At the HSE06 level, Y at the Ti position (Y(Ti)) in rutile (TiO2) (net spin 1 μB at charge 0 and 0 μB at charge -1) (remark: depends on the cell's size; the host also self-traps holes; such energies were too low in their lab check) shows a vertical optical ionization energy, hole to the valence band, initial charge state 0 of 1.70 eV.
According to HISS, Ru in an interstitial position (Ru(i)) in 4H-SiC (net spin 1 μB at charge +1 and 0 μB at charge 0, in a metastable form at charge 0) (remark: one charge is never the lowest (negative U); a lower electronic state was found; such values missed their lab check) has an optical ionization energy (vertical) for electron detrapping from charge 0 of 1.46 eV and an E_em^vert (h⁺ capture, initial q = 0) of 2.22 eV.
At the HSE06 level, B on Ge's site next to N on Ge's site in diamond-cubic Ge [Fd-3m] (net spin 2 μB at charge -2 and 1 μB at charge -3) (remark: one charge is never the lowest (negative U); the spin is unsure; a lower electronic state was found; it has rearranged away from the named sites; the pair isn't bound at some charges; such energies were too low in their lab check) shows an optical ionization energy (vertical) for electron detrapping from charge -3 of 0.35 eV, an E_em^vert (h⁺ capture, initial q = -3) of 0.44 eV and a vertical optical ionization energy, hole to the valence band, initial charge state -2 of 0.78 eV.
According to r2SCAN, the vacancy-Al pair (V(Ga)–Al(Ga)) in indium gallium zinc oxide (InGaZnO4) [P2/m] (with its cations ordered, net spin 1 μB at charge -2 and 0 μB at charge -3, in a metastable form at charge -3) (remark: such energies were too low in their lab check) has an optical ionization energy (vertical) for electron detrapping from charge -3 of 1.17 eV and an E_em^vert (h⁺ capture, initial q = -3) of 0.62 eV.
At the HISS level, F on O's site in HfZrO4 [Pc] (on the O site with 1 Hf + 2 Zr neighbours at a mean 2.11 Å, net spin 1 μB at charge 0 and 0 μB at charge -1) (remark: such values missed their lab check) shows an optical ionization energy (vertical) for electron detrapping from charge -1 of 1.74 eV.
At the r2SCAN level, the vacancy-C pair (V(O)–C(O)) in monoclinic HfO2 (on the O site with 4 Hf neighbours at a mean 2.20 Å and the O site with 3 Hf neighbours at a mean 2.08 Å, net spin 0 μB at charge 0 and 1 μB at charge -1) (remark: such energies were too low in their lab check) shows an optical ionization energy (vertical) for electron detrapping from charge -1 of 1.88 eV.